First-principles data

Calculations on rhombohedral dititanium nitride (R-3m) (keeping the Mo2N lattice) with hybrid DFT (HSE06) (remark: without LO-TO splitting) yield a top optical phonon of 678 cm⁻¹.